Relaxed structures from a DFT study of these cases:
- a 2-atom Fe cluster on Cu(100)
- a single Fe adatom on Cu(100)
- a 3-atom Fe cluster on Cu(100)
- a 4-atom Fe cluster on Cu(100)
- a 5-atom Fe cluster on Cu(100)
- a 6-atom Fe cluster on Cu(100)

They can include metastable forms and reference structures, such as a clean host or a free molecule. Learned potentials proposed many of the starting structures, and made any amorphous part.

A slab (Cu80Fe, net moment 3.5 μB), relaxed in r2SCAN+rVV10 with the first 32 atoms held:
81
Lattice="10.0709 0 0 0 10.0709 0 0 0 25.6" pbc="T T F"
Cu 0 0 2
Cu 2.518 0 2
Cu 5.035 0 2
Cu 7.553 0 2
Cu 0 2.518 2
Cu 2.518 2.518 2
Cu 5.035 2.518 2
Cu 7.553 2.518 2
Cu 0 5.035 2
Cu 2.518 5.035 2
Cu 5.035 5.035 2
Cu 7.553 5.035 2
Cu 0 7.553 2
Cu 2.518 7.553 2
Cu 5.035 7.553 2
Cu 7.553 7.553 2
Cu 1.259 1.259 3.78
Cu 3.777 1.259 3.78
Cu 6.294 1.259 3.78
Cu 8.812 1.259 3.78
Cu 1.259 3.777 3.78
Cu 3.777 3.777 3.78
Cu 6.294 3.777 3.78
Cu 8.812 3.777 3.78
Cu 1.259 6.294 3.78
Cu 3.777 6.294 3.78
Cu 6.294 6.294 3.78
Cu 8.812 6.294 3.78
Cu 1.259 8.812 3.78
Cu 3.777 8.812 3.78
Cu 6.294 8.812 3.78
Cu 8.812 8.812 3.78
Cu 5.035 0 5.564
Cu 7.553 0 5.564
Cu 0.001 2.518 5.564
Cu 2.517 2.518 5.564
Cu 5.035 2.517 5.57
Cu 7.554 2.517 5.57
Cu 0.001 5.036 5.564
Cu 2.517 5.035 5.564
Cu 5.035 5.036 5.571
Cu 7.554 5.036 5.57
Cu 0.001 7.554 5.566
Cu 2.517 7.554 5.566
Cu 5.035 7.554 5.564
Cu 7.553 7.554 5.564
Cu 0.001 10.07 5.566
Cu 2.517 10.07 5.566
Cu 1.259 1.263 7.357
Cu 3.775 1.257 7.351
Cu 6.294 1.261 7.354
Cu 8.814 1.257 7.351
Cu 1.259 3.777 7.354
Cu 3.779 3.777 7.354
Cu 6.294 3.777 7.36
Cu 8.81 3.777 7.354
Cu 1.259 6.291 7.358
Cu 3.775 6.296 7.351
Cu 6.294 6.292 7.354
Cu 8.814 6.296 7.351
Cu 1.259 8.812 7.357
Cu 3.78 8.812 7.357
Cu 6.294 8.812 7.354
Cu 8.809 8.812 7.357
Cu 2.519 0.002 9.083
Cu 10.069 0.002 9.083
Cu 0.004 2.519 9.088
Cu 2.513 2.519 9.088
Cu 5 2.482 9.117
Cu 7.589 2.482 9.116
Cu 0.004 5.035 9.088
Cu 2.513 5.035 9.088
Cu 5 5.071 9.116
Cu 7.589 5.071 9.116
Cu 2.519 7.552 9.083
Cu 5.036 7.558 9.088
Cu 7.552 7.558 9.088
Cu 10.069 7.552 9.083
Cu 5.036 10.067 9.088
Cu 7.552 10.067 9.088
Fe 6.295 3.777 10.668

A slab (Cu80Fe, net moment 3.3 μB), relaxed in RPBE with the first 32 atoms held:
81
Lattice="10.3891 0 0 0 10.3891 0 0 0 26.409" pbc="T T F"
Cu 0 0 2.063
Cu 2.598 0 2.063
Cu 5.194 0 2.063
Cu 7.792 0 2.063
Cu 0 2.598 2.063
Cu 2.598 2.598 2.063
Cu 5.194 2.598 2.063
Cu 7.792 2.598 2.063
Cu 0 5.194 2.063
Cu 2.598 5.194 2.063
Cu 5.194 5.194 2.063
Cu 7.792 5.194 2.063
Cu 0 7.792 2.063
Cu 2.598 7.792 2.063
Cu 5.194 7.792 2.063
Cu 7.792 7.792 2.063
Cu 1.299 1.299 3.9
Cu 3.896 1.299 3.9
Cu 6.493 1.299 3.9
Cu 9.091 1.299 3.9
Cu 1.299 3.896 3.9
Cu 3.896 3.896 3.9
Cu 6.493 3.896 3.9
Cu 9.091 3.896 3.9
Cu 1.299 6.493 3.9
Cu 3.896 6.493 3.9
Cu 6.493 6.493 3.9
Cu 9.091 6.493 3.9
Cu 1.299 9.091 3.9
Cu 3.896 9.091 3.9
Cu 6.493 9.091 3.9
Cu 9.091 9.091 3.9
Cu 0.001 -0.001 5.737
Cu 2.597 -0.001 5.737
Cu 5.195 0 5.736
Cu 7.792 0 5.735
Cu 0.001 2.597 5.735
Cu 2.597 2.597 5.735
Cu 5.194 2.597 5.742
Cu 7.793 2.597 5.742
Cu 0.001 5.195 5.736
Cu 2.597 5.195 5.736
Cu 5.194 5.196 5.743
Cu 7.793 5.196 5.742
Cu 0.001 7.793 5.737
Cu 2.597 7.793 5.737
Cu 5.195 7.792 5.736
Cu 7.792 7.792 5.735
Cu 1.299 1.301 7.58
Cu 3.897 1.299 7.577
Cu 6.493 1.302 7.578
Cu 9.09 1.299 7.577
Cu 1.299 3.896 7.578
Cu 3.899 3.896 7.578
Cu 6.493 3.896 7.585
Cu 9.087 3.896 7.578
Cu 1.299 6.491 7.58
Cu 3.897 6.493 7.577
Cu 6.493 6.49 7.578
Cu 9.09 6.493 7.577
Cu 1.299 9.091 7.58
Cu 3.899 9.091 7.58
Cu 6.493 9.091 7.578
Cu 9.088 9.091 7.58
Cu 2.599 0.002 9.353
Cu 10.388 0.002 9.353
Cu 0.005 2.597 9.356
Cu 2.592 2.597 9.356
Cu 5.16 2.562 9.396
Cu 7.827 2.562 9.396
Cu 0.005 5.195 9.356
Cu 2.592 5.195 9.356
Cu 5.16 5.23 9.396
Cu 7.827 5.23 9.396
Cu 2.599 7.79 9.353
Cu 5.195 7.797 9.356
Cu 7.792 7.797 9.356
Cu 10.388 7.79 9.353
Cu 5.195 10.384 9.356
Cu 7.792 10.384 9.356
Fe 6.493 3.896 10.952

A slab (Cu80Fe2, net moment 6.8 μB), relaxed in r2SCAN+rVV10 with the first 32 atoms held:
82
Lattice="10.0709 0 0 0 10.0709 0 0 0 25.6" pbc="T T F"
Cu 0 0 2
Cu 2.518 0 2
Cu 5.035 0 2
Cu 7.553 0 2
Cu 0 2.518 2
Cu 2.518 2.518 2
Cu 5.035 2.518 2
Cu 7.553 2.518 2
Cu 0 5.035 2
Cu 2.518 5.035 2
Cu 5.035 5.035 2
Cu 7.553 5.035 2
Cu 0 7.553 2
Cu 2.518 7.553 2
Cu 5.035 7.553 2
Cu 7.553 7.553 2
Cu 1.259 1.259 3.78
Cu 3.777 1.259 3.78
Cu 6.294 1.259 3.78
Cu 8.812 1.259 3.78
Cu 1.259 3.777 3.78
Cu 3.777 3.777 3.78
Cu 6.294 3.777 3.78
Cu 8.812 3.777 3.78
Cu 1.259 6.294 3.78
Cu 3.777 6.294 3.78
Cu 6.294 6.294 3.78
Cu 8.812 6.294 3.78
Cu 1.259 8.812 3.78
Cu 3.777 8.812 3.78
Cu 6.294 8.812 3.78
Cu 8.812 8.812 3.78
Cu 5.033 0.001 5.563
Cu 7.554 0 5.56
Cu 0.003 2.518 5.567
Cu 2.518 2.518 5.566
Cu 5.034 2.521 5.568
Cu 7.553 2.517 5.564
Cu 0.001 5.032 5.567
Cu 2.517 5.035 5.566
Cu 5.033 5.035 5.568
Cu 7.553 5.037 5.564
Cu 0.003 7.553 5.563
Cu 2.515 7.557 5.566
Cu 5.033 7.556 5.564
Cu 7.552 7.554 5.56
Cu 0.002 10.069 5.564
Cu 2.52 10.067 5.566
Cu 6.291 1.26 7.342
Cu 8.815 1.257 7.345
Cu 6.292 6.296 7.344
Cu 8.816 6.294 7.341
Cu 6.293 8.815 7.348
Cu 8.813 8.809 7.348
Cu 1.262 1.258 7.35
Cu 3.783 1.266 7.359
Cu 1.253 3.776 7.357
Cu 3.782 3.777 7.358
Cu 6.302 3.78 7.352
Cu 8.804 3.773 7.352
Cu 1.253 6.287 7.359
Cu 3.773 6.295 7.35
Cu 1.259 8.809 7.359
Cu 3.777 8.815 7.36
Cu 2.519 0.003 9.081
Cu 5.04 0.005 9.084
Cu 7.548 2.428 9.112
Cu 0.024 2.495 9.108
Cu 2.519 2.517 9.085
Cu 5.032 2.516 9.129
Cu 0.004 5.038 9.127
Cu 2.515 5.035 9.087
Cu 5.01 5.059 9.107
Cu 7.558 5.127 9.109
Cu 2.517 7.55 9.081
Cu 10.067 7.548 9.084
Cu 5.038 7.556 9.083
Cu 7.552 7.574 9.081
Cu 7.555 10.049 9.081
Cu 10.069 10.068 9.082
Fe 8.73 3.717 10.764
Fe 6.378 3.844 10.765

A slab (Cu80Fe2, net moment 6.4 μB), relaxed in RPBE with the first 32 atoms held:
82
Lattice="10.3891 0 0 0 10.3891 0 0 0 26.409" pbc="T T F"
Cu 0 0 2.063
Cu 2.598 0 2.063
Cu 5.194 0 2.063
Cu 7.792 0 2.063
Cu 0 2.598 2.063
Cu 2.598 2.598 2.063
Cu 5.194 2.598 2.063
Cu 7.792 2.598 2.063
Cu 0 5.194 2.063
Cu 2.598 5.194 2.063
Cu 5.194 5.194 2.063
Cu 7.792 5.194 2.063
Cu 0 7.792 2.063
Cu 2.598 7.792 2.063
Cu 5.194 7.792 2.063
Cu 7.792 7.792 2.063
Cu 1.299 1.299 3.9
Cu 3.896 1.299 3.9
Cu 6.493 1.299 3.9
Cu 9.091 1.299 3.9
Cu 1.299 3.896 3.9
Cu 3.896 3.896 3.9
Cu 6.493 3.896 3.9
Cu 9.091 3.896 3.9
Cu 1.299 6.493 3.9
Cu 3.896 6.493 3.9
Cu 6.493 6.493 3.9
Cu 9.091 6.493 3.9
Cu 1.299 9.091 3.9
Cu 3.896 9.091 3.9
Cu 6.493 9.091 3.9
Cu 9.091 9.091 3.9
Cu 0.005 0 5.734
Cu 2.597 0 5.74
Cu 5.189 0.001 5.734
Cu 7.791 -0.001 5.729
Cu 0.004 2.6 5.74
Cu 2.597 2.599 5.742
Cu 5.19 2.6 5.74
Cu 7.792 2.597 5.737
Cu 0.005 5.192 5.74
Cu 2.598 5.193 5.742
Cu 5.191 5.192 5.74
Cu 7.793 5.196 5.738
Cu 0.005 7.791 5.734
Cu 2.597 7.792 5.74
Cu 5.19 7.791 5.734
Cu 7.793 7.793 5.729
Cu 1.294 1.307 7.588
Cu 3.898 1.308 7.589
Cu 6.487 1.298 7.564
Cu 9.094 1.297 7.564
Cu 1.291 3.896 7.593
Cu 3.905 3.896 7.593
Cu 6.503 3.896 7.576
Cu 9.082 3.896 7.576
Cu 1.297 6.484 7.59
Cu 3.901 6.485 7.588
Cu 6.49 6.495 7.564
Cu 9.097 6.494 7.565
Cu 1.299 9.09 7.583
Cu 3.894 9.091 7.582
Cu 6.489 9.091 7.565
Cu 9.095 9.091 7.565
Cu 5.198 7.794 9.35
Cu 7.793 7.823 9.343
Cu 7.79 10.358 9.343
Cu 2.596 0.002 9.353
Cu 5.197 0.001 9.35
Cu 10.384 0.001 9.351
Cu 7.791 2.479 9.379
Cu 2.594 2.598 9.363
Cu 5.195 2.595 9.409
Cu 10.384 2.593 9.408
Cu 0 5.197 9.409
Cu 2.604 5.193 9.365
Cu 5.202 5.2 9.408
Cu 7.794 5.313 9.379
Cu 2.598 7.789 9.353
Cu 10.385 7.79 9.352
Fe 6.676 3.895 11.076
Fe 8.909 3.895 11.076

A slab (Cu80Fe3, net moment 9.7 μB), relaxed in r2SCAN+rVV10 with the first 32 atoms held:
83
Lattice="10.0709 0 0 0 10.0709 0 0 0 25.6" pbc="T T F"
Cu 0 0 2
Cu 2.518 0 2
Cu 5.035 0 2
Cu 7.553 0 2
Cu 0 2.518 2
Cu 2.518 2.518 2
Cu 5.035 2.518 2
Cu 7.553 2.518 2
Cu 0 5.035 2
Cu 2.518 5.035 2
Cu 5.035 5.035 2
Cu 7.553 5.035 2
Cu 0 7.553 2
Cu 2.518 7.553 2
Cu 5.035 7.553 2
Cu 7.553 7.553 2
Cu 1.259 1.259 3.78
Cu 3.777 1.259 3.78
Cu 6.294 1.259 3.78
Cu 8.812 1.259 3.78
Cu 1.259 3.777 3.78
Cu 3.777 3.777 3.78
Cu 6.294 3.777 3.78
Cu 8.812 3.777 3.78
Cu 1.259 6.294 3.78
Cu 3.777 6.294 3.78
Cu 6.294 6.294 3.78
Cu 8.812 6.294 3.78
Cu 1.259 8.812 3.78
Cu 3.777 8.812 3.78
Cu 6.294 8.812 3.78
Cu 8.812 8.812 3.78
Cu 0 2.517 5.567
Cu 2.505 2.517 5.558
Cu 5.038 2.52 5.563
Cu 7.567 2.524 5.559
Cu 0.004 5.037 5.571
Cu 2.512 5.042 5.56
Cu 5.042 5.049 5.559
Cu 7.564 5.046 5.569
Cu 2.511 7.548 5.568
Cu 0.003 7.556 5.576
Cu 5.034 7.553 5.567
Cu 7.554 7.557 5.571
Cu 2.502 10.056 5.557
Cu 5.035 10.059 5.558
Cu 7.56 10.065 5.56
Cu 10.066 10.065 5.568
Cu 3.748 1.23 7.293
Cu 6.321 1.248 7.301
Cu 3.766 3.804 7.301
Cu 6.317 3.8 7.326
Cu 1.247 1.251 7.355
Cu 8.807 1.261 7.365
Cu 1.269 3.773 7.364
Cu 8.822 3.772 7.362
Cu 1.277 6.275 7.379
Cu 3.779 6.29 7.365
Cu 6.29 6.304 7.362
Cu 8.822 6.304 7.357
Cu 1.25 8.803 7.371
Cu 3.769 8.8 7.355
Cu 6.29 8.822 7.364
Cu 8.793 8.83 7.379
Cu 5.013 2.495 8.888
Cu 5.006 0.004 9.098
Cu 10.045 0.004 9.096
Cu 0.025 2.516 9.101
Cu 2.522 2.488 9.099
Cu 0.018 5.031 9.098
Cu 7.587 5.069 9.085
Cu 2.522 7.527 9.096
Cu 10.068 7.55 9.089
Cu 5.034 7.579 9.101
Cu 7.548 7.571 9.098
Cu 2.502 10.055 9.086
Cu 7.5 0.034 9.165
Cu 7.609 2.511 9.157
Cu 2.551 4.982 9.166
Cu 5.028 5.091 9.157
Fe 5.92 1.55 10.849
Fe 4.068 3.401 10.85
Fe 6.332 3.814 10.789

A slab (Cu80Fe3, net moment 9.4 μB), relaxed in r2SCAN+rVV10 with the first 32 atoms held:
83
Lattice="10.0709 0 0 0 10.0709 0 0 0 25.6" pbc="T T F"
Cu 0 0 2
Cu 2.518 0 2
Cu 5.035 0 2
Cu 7.553 0 2
Cu 0 2.518 2
Cu 2.518 2.518 2
Cu 5.035 2.518 2
Cu 7.553 2.518 2
Cu 0 5.035 2
Cu 2.518 5.035 2
Cu 5.035 5.035 2
Cu 7.553 5.035 2
Cu 0 7.553 2
Cu 2.518 7.553 2
Cu 5.035 7.553 2
Cu 7.553 7.553 2
Cu 1.259 1.259 3.78
Cu 3.777 1.259 3.78
Cu 6.294 1.259 3.78
Cu 8.812 1.259 3.78
Cu 1.259 3.777 3.78
Cu 3.777 3.777 3.78
Cu 6.294 3.777 3.78
Cu 8.812 3.777 3.78
Cu 1.259 6.294 3.78
Cu 3.777 6.294 3.78
Cu 6.294 6.294 3.78
Cu 8.812 6.294 3.78
Cu 1.259 8.812 3.78
Cu 3.777 8.812 3.78
Cu 6.294 8.812 3.78
Cu 8.812 8.812 3.78
Cu 0.002 0.001 5.571
Cu 2.516 0.001 5.571
Cu 0.001 2.518 5.569
Cu 2.517 2.518 5.569
Cu 5.037 2.518 5.56
Cu 7.551 2.518 5.559
Cu 0.002 5.034 5.572
Cu 2.516 5.034 5.571
Cu 5.037 5.038 5.563
Cu 7.552 5.038 5.562
Cu 2.519 7.553 5.562
Cu 5.04 7.553 5.563
Cu 7.549 7.553 5.563
Cu 10.069 7.553 5.562
Cu 5.037 10.069 5.562
Cu 7.552 10.069 5.562
Cu 3.78 1.259 7.344
Cu 6.294 1.257 7.348
Cu 8.809 1.259 7.343
Cu 3.78 3.777 7.344
Cu 6.294 3.778 7.348
Cu 8.809 3.777 7.343
Cu 1.259 6.296 7.348
Cu 3.778 6.298 7.349
Cu 8.81 6.298 7.349
Cu 1.259 8.811 7.348
Cu 3.778 8.809 7.349
Cu 8.81 8.809 7.349
Cu 1.259 1.271 7.367
Cu 1.259 3.765 7.367
Cu 6.294 6.294 7.359
Cu 6.294 8.812 7.359
Cu 5.034 0.004 9.082
Cu 7.554 0.004 9.082
Cu 2.611 2.518 9.13
Cu 5.059 2.518 9.082
Cu 7.53 2.518 9.082
Cu 9.979 2.518 9.129
Cu 5.034 5.032 9.082
Cu 7.554 5.032 9.082
Cu 2.531 5.06 9.094
Cu 10.057 5.059 9.093
Cu 0.002 7.553 9.089
Cu 2.516 7.553 9.089
Cu 5.032 7.553 9.084
Cu 7.557 7.553 9.083
Cu 2.531 10.047 9.094
Cu 10.057 10.047 9.093
Fe 1.261 1.312 10.774
Fe 1.261 3.723 10.773
Fe 1.387 2.518 12.675

A slab (Cu80Fe3, net moment 9.3 μB), relaxed in RPBE with the first 32 atoms held:
83
Lattice="10.3891 0 0 0 10.3891 0 0 0 26.409" pbc="T T F"
Cu 0 0 2.063
Cu 2.598 0 2.063
Cu 5.194 0 2.063
Cu 7.792 0 2.063
Cu 0 2.598 2.063
Cu 2.598 2.598 2.063
Cu 5.194 2.598 2.063
Cu 7.792 2.598 2.063
Cu 0 5.194 2.063
Cu 2.598 5.194 2.063
Cu 5.194 5.194 2.063
Cu 7.792 5.194 2.063
Cu 0 7.792 2.063
Cu 2.598 7.792 2.063
Cu 5.194 7.792 2.063
Cu 7.792 7.792 2.063
Cu 1.299 1.299 3.9
Cu 3.896 1.299 3.9
Cu 6.493 1.299 3.9
Cu 9.091 1.299 3.9
Cu 1.299 3.896 3.9
Cu 3.896 3.896 3.9
Cu 6.493 3.896 3.9
Cu 9.091 3.896 3.9
Cu 1.299 6.493 3.9
Cu 3.896 6.493 3.9
Cu 6.493 6.493 3.9
Cu 9.091 6.493 3.9
Cu 1.299 9.091 3.9
Cu 3.896 9.091 3.9
Cu 6.493 9.091 3.9
Cu 9.091 9.091 3.9
Cu 0 2.596 5.74
Cu 2.583 2.597 5.729
Cu 5.197 2.6 5.734
Cu 7.808 2.604 5.73
Cu 0.004 5.195 5.745
Cu 2.591 5.202 5.732
Cu 5.201 5.211 5.73
Cu 7.804 5.206 5.741
Cu 0.002 7.793 5.749
Cu 2.591 7.787 5.742
Cu 5.193 7.792 5.74
Cu 7.792 7.796 5.744
Cu 2.582 10.374 5.729
Cu 5.194 10.375 5.729
Cu 7.799 10.383 5.732
Cu 10.384 10.383 5.742
Cu 3.868 1.27 7.515
Cu 6.521 1.289 7.521
Cu 3.886 3.924 7.521
Cu 6.519 3.921 7.542
Cu 1.291 1.293 7.583
Cu 9.083 1.302 7.595
Cu 1.312 3.891 7.591
Cu 9.098 3.889 7.591
Cu 1.318 6.471 7.608
Cu 3.9 6.486 7.595
Cu 6.487 6.501 7.592
Cu 9.097 6.499 7.587
Cu 1.289 9.081 7.596
Cu 3.89 9.083 7.583
Cu 6.488 9.104 7.591
Cu 9.068 9.11 7.607
Cu 5.177 2.58 9.146
Cu 5.167 0.015 9.384
Cu 7.73 0.039 9.449
Cu 10.363 0.004 9.366
Cu 0.029 2.595 9.368
Cu 2.612 2.569 9.384
Cu 7.845 2.589 9.444
Cu 2.636 5.132 9.449
Cu 0.017 5.189 9.367
Cu 5.186 5.247 9.444
Cu 7.817 5.22 9.371
Cu 2.601 7.765 9.366
Cu 5.192 7.821 9.368
Cu 7.786 7.809 9.367
Cu 10.386 7.788 9.359
Cu 2.581 10.373 9.356
Fe 6.503 3.906 11.099
Fe 6.086 1.649 11.163
Fe 4.247 3.489 11.163

A slab (Cu80Fe3, net moment 9.1 μB), relaxed in RPBE with the first 32 atoms held:
83
Lattice="10.3891 0 0 0 10.3891 0 0 0 26.409" pbc="T T F"
Cu 0 0 2.063
Cu 2.598 0 2.063
Cu 5.194 0 2.063
Cu 7.792 0 2.063
Cu 0 2.598 2.063
Cu 2.598 2.598 2.063
Cu 5.194 2.598 2.063
Cu 7.792 2.598 2.063
Cu 0 5.194 2.063
Cu 2.598 5.194 2.063
Cu 5.194 5.194 2.063
Cu 7.792 5.194 2.063
Cu 0 7.792 2.063
Cu 2.598 7.792 2.063
Cu 5.194 7.792 2.063
Cu 7.792 7.792 2.063
Cu 1.299 1.299 3.9
Cu 3.896 1.299 3.9
Cu 6.493 1.299 3.9
Cu 9.091 1.299 3.9
Cu 1.299 3.896 3.9
Cu 3.896 3.896 3.9
Cu 6.493 3.896 3.9
Cu 9.091 3.896 3.9
Cu 1.299 6.493 3.9
Cu 3.896 6.493 3.9
Cu 6.493 6.493 3.9
Cu 9.091 6.493 3.9
Cu 1.299 9.091 3.9
Cu 3.896 9.091 3.9
Cu 6.493 9.091 3.9
Cu 9.091 9.091 3.9
Cu 0.003 0.001 5.744
Cu 2.595 0.001 5.744
Cu 0.001 2.597 5.742
Cu 2.597 2.598 5.741
Cu 5.195 2.598 5.731
Cu 7.791 2.597 5.731
Cu 0.003 5.194 5.744
Cu 2.595 5.194 5.744
Cu 5.194 5.197 5.735
Cu 7.792 5.197 5.734
Cu -0.001 7.792 5.735
Cu 2.598 7.792 5.735
Cu 5.198 7.792 5.735
Cu 7.788 7.792 5.735
Cu 5.194 10.387 5.734
Cu 7.792 10.387 5.734
Cu 1.299 1.313 7.595
Cu 3.895 1.3 7.572
Cu 6.493 1.296 7.568
Cu 9.091 1.3 7.571
Cu 1.299 3.882 7.595
Cu 3.895 3.895 7.572
Cu 6.493 3.899 7.568
Cu 9.091 3.895 7.571
Cu 1.299 6.492 7.578
Cu 3.894 6.494 7.577
Cu 6.493 6.494 7.581
Cu 9.092 6.494 7.577
Cu 1.299 9.092 7.578
Cu 3.894 9.091 7.577
Cu 6.493 9.09 7.581
Cu 9.092 9.09 7.577
Cu 5.193 0.004 9.35
Cu 7.793 0.004 9.349
Cu 5.222 2.597 9.347
Cu 7.765 2.597 9.347
Cu 5.193 5.191 9.35
Cu 7.793 5.191 9.349
Cu 2.699 2.598 9.418
Cu 10.286 2.597 9.413
Cu 2.606 5.213 9.382
Cu 10.38 5.212 9.38
Cu 0.001 7.792 9.357
Cu 2.597 7.792 9.357
Cu 5.192 7.792 9.351
Cu 7.795 7.792 9.351
Cu 2.606 10.371 9.382
Cu 10.38 10.371 9.38
Fe 1.305 1.383 11.083
Fe 1.304 3.812 11.083
Fe 1.497 2.598 12.99

A slab (Cu80Fe4, net moment 12.7 μB), relaxed in r2SCAN+rVV10 with the first 32 atoms held:
84
Lattice="10.0709 0 0 0 10.0709 0 0 0 25.6" pbc="T T F"
Cu 0 0 2
Cu 2.518 0 2
Cu 5.035 0 2
Cu 7.553 0 2
Cu 0 2.518 2
Cu 2.518 2.518 2
Cu 5.035 2.518 2
Cu 7.553 2.518 2
Cu 0 5.035 2
Cu 2.518 5.035 2
Cu 5.035 5.035 2
Cu 7.553 5.035 2
Cu 0 7.553 2
Cu 2.518 7.553 2
Cu 5.035 7.553 2
Cu 7.553 7.553 2
Cu 1.259 1.259 3.78
Cu 3.777 1.259 3.78
Cu 6.294 1.259 3.78
Cu 8.812 1.259 3.78
Cu 1.259 3.777 3.78
Cu 3.777 3.777 3.78
Cu 6.294 3.777 3.78
Cu 8.812 3.777 3.78
Cu 1.259 6.294 3.78
Cu 3.777 6.294 3.78
Cu 6.294 6.294 3.78
Cu 8.812 6.294 3.78
Cu 1.259 8.812 3.78
Cu 3.777 8.812 3.78
Cu 6.294 8.812 3.78
Cu 8.812 8.812 3.78
Cu 2.516 0.007 5.562
Cu 5.037 0.001 5.563
Cu 7.548 0.004 5.565
Cu 10.062 0.009 5.567
Cu 2.518 2.518 5.563
Cu 5.04 2.513 5.565
Cu 7.553 2.518 5.566
Cu 10.067 2.523 5.565
Cu 2.52 5.029 5.563
Cu 5.044 5.027 5.568
Cu 7.558 5.031 5.565
Cu 10.07 5.034 5.563
Cu 2.518 7.553 5.563
Cu 5.042 7.551 5.563
Cu 7.553 7.553 5.563
Cu 10.064 7.555 5.562
Cu 1.248 6.283 7.325
Cu 3.793 6.278 7.326
Cu 1.242 8.829 7.326
Cu 3.788 8.823 7.325
Cu 6.279 1.244 7.369
Cu 1.26 1.27 7.35
Cu 3.774 1.254 7.359
Cu 8.799 1.272 7.352
Cu 1.262 3.782 7.359
Cu 3.776 3.766 7.351
Cu 6.308 3.763 7.352
Cu 8.827 3.792 7.369
Cu 6.305 6.295 7.351
Cu 8.818 6.297 7.359
Cu 6.289 8.809 7.359
Cu 8.801 8.811 7.35
Cu 2.518 7.553 8.95
Cu 10.031 0.04 9.076
Cu 2.518 0.056 9.146
Cu 0.004 2.538 9.092
Cu 2.518 2.518 9.105
Cu 5.032 2.497 9.092
Cu 7.553 2.518 9.084
Cu 2.517 4.98 9.146
Cu 5.076 4.995 9.076
Cu 7.574 5.039 9.092
Cu 5.091 7.554 9.146
Cu 7.553 7.553 9.105
Cu 10.015 7.553 9.146
Cu 7.533 10.067 9.092
Cu 0.027 5.063 9.151
Cu 5.008 10.044 9.15
Fe 3.831 6.24 10.79
Fe 1.204 8.867 10.79
Fe 1.511 6.547 10.888
Fe 3.525 8.56 10.887

A slab (Cu80Fe4, net moment 12.4 μB), relaxed in r2SCAN+rVV10 with the first 32 atoms held:
84
Lattice="10.0709 0 0 0 10.0709 0 0 0 25.6" pbc="T T F"
Cu 0 0 2
Cu 2.518 0 2
Cu 5.035 0 2
Cu 7.553 0 2
Cu 0 2.518 2
Cu 2.518 2.518 2
Cu 5.035 2.518 2
Cu 7.553 2.518 2
Cu 0 5.035 2
Cu 2.518 5.035 2
Cu 5.035 5.035 2
Cu 7.553 5.035 2
Cu 0 7.553 2
Cu 2.518 7.553 2
Cu 5.035 7.553 2
Cu 7.553 7.553 2
Cu 1.259 1.259 3.78
Cu 3.777 1.259 3.78
Cu 6.294 1.259 3.78
Cu 8.812 1.259 3.78
Cu 1.259 3.777 3.78
Cu 3.777 3.777 3.78
Cu 6.294 3.777 3.78
Cu 8.812 3.777 3.78
Cu 1.259 6.294 3.78
Cu 3.777 6.294 3.78
Cu 6.294 6.294 3.78
Cu 8.812 6.294 3.78
Cu 1.259 8.812 3.78
Cu 3.777 8.812 3.78
Cu 6.294 8.812 3.78
Cu 8.812 8.812 3.78
Cu 2.526 0 5.561
Cu 5.034 0.001 5.562
Cu 0 2.526 5.561
Cu 2.528 2.528 5.559
Cu 5.038 2.524 5.564
Cu 7.55 2.52 5.564
Cu 0.001 5.035 5.562
Cu 2.524 5.038 5.564
Cu 5.033 5.033 5.573
Cu 7.55 5.033 5.565
Cu 2.52 7.55 5.564
Cu 7.549 7.549 5.571
Cu 10.066 7.547 5.565
Cu 5.033 7.55 5.565
Cu 7.547 10.066 5.565
Cu 10.069 10.069 5.566
Cu 1.277 1.277 7.311
Cu 8.799 1.261 7.324
Cu 1.261 8.799 7.324
Cu 3.786 1.264 7.35
Cu 6.294 1.258 7.352
Cu 1.264 3.786 7.35
Cu 3.781 3.781 7.367
Cu 6.305 3.768 7.369
Cu 8.813 3.773 7.353
Cu 1.258 6.294 7.352
Cu 3.768 6.305 7.369
Cu 6.288 6.288 7.356
Cu 8.812 6.286 7.352
Cu 3.773 8.813 7.353
Cu 6.286 8.812 7.352
Cu 8.803 8.803 7.351
Cu 0.039 0.039 8.993
Cu 2.536 0.019 9.095
Cu 5.016 0 9.096
Cu 7.484 0.002 9.134
Cu 0.019 2.536 9.094
Cu 2.524 2.523 9.084
Cu 5.05 2.513 9.09
Cu 7.578 2.506 9.132
Cu 0 5.016 9.096
Cu 5.038 5.038 9.088
Cu 7.559 5.025 9.096
Cu 2.513 5.05 9.09
Cu 0.002 7.484 9.134
Cu 7.526 7.526 9.093
Cu 2.506 7.578 9.132
Cu 5.025 7.559 9.096
Fe 8.985 1.106 10.832
Fe 8.812 8.812 10.81
Fe 1.106 8.985 10.832
Fe 9.889 9.889 12.558
